Computed values

Compound & Space group & Theory & Result \\
\hline
NiRu3As6P2 & P2/m & r2SCAN meta-GGA & Fermi-level density of states 0.39 per eV per atom \\
SnSm2S5 & Pbam, #55 & r2SCAN meta-GGA & EFG tensor eigenvalue Vzz for Sn 2.94 ×10²¹ V/m²; asymmetry parameter of the electric field gradient at Sn 0.69 \\
CuPO3F·2H2O & P21/c, #14 & r2SCAN+U+rVV10 & avg. Bader charge (Cu) 1.33 e; avg. Bader charge (H) 0.65 e; avg. Bader charge (P) 3.90 e; avg. Bader charge (O) -1.39 e; avg. Bader charge (F) -0.84 e \\
In4ZnAg3Sr2 & P-4m2, #115 & r2SCAN meta-GGA & electron occupation of the 4d subshell per silver atom 9.8; band center ε_4d − EF of occupied Ag states -5.14 eV; electron occupation of the 3d subshell per zinc atom 10; band center ε_3d − EF of occupied Zn states -7.42 eV; electron occupation of the 5s subshell per indium atom 1.5; band center ε_5s − EF of occupied In states -5.51 eV \\
Mn2Pd3Au4 & C2/m & r2SCAN meta-GGA & avg. Bader charge (Mn) 0.98 e; avg. Bader charge (Pd) -0.21 e; avg. Bader charge (Au) -0.33 e \\
Mg2Ir2Si & P4/mbm & r2SCAN meta-GGA & partial DOS of Ir 5d states at EF per eV and Ir atom 0.53; partial DOS of Si 3p states at EF per eV and Si atom 0.34 \\
Cm2Zr2O7 & Fd-3m, #227 & r2SCAN meta-GGA & Zr–O nearest-neighbor distance 2.09 Å; Cm–O nearest-neighbor distance 2.31 Å \\
Ti2Fe2Rh2InAl & P-4m2 & r2SCAN meta-GGA & bulk-to-shear modulus ratio 2.25; longitudinal sound velocity 5.63 km s⁻¹; transverse sound velocity 2.98 km s⁻¹; mean sound velocity vm 3.33 km s⁻¹; T_Debye 407 K; glass limit of κ_lat 1.1 W/m·K \\
RhRu4Sc5 & P4/mmm, #123 & r2SCAN meta-GGA & ρλ along the worst axis 11.0 ×10⁻¹⁶ Ω m² \\
Al2VTa & P4/mmm, #123 & r2SCAN meta-GGA & formation enthalpy -0.29 eV per atom \\
KGaSb & Pmmn & r2SCAN+rVV10 & formation enthalpy -0.41 eV per atom \\
ZnSrP & Pnma, #62 & r2SCAN meta-GGA & electron occupation of the 3d subshell per zinc atom 10; band center ε_3d − EF of occupied Zn states -6.97 eV; electron occupation of the 3p subshell per phosphorus atom 4.8; band center ε_3p − EF of occupied P states -1.80 eV \\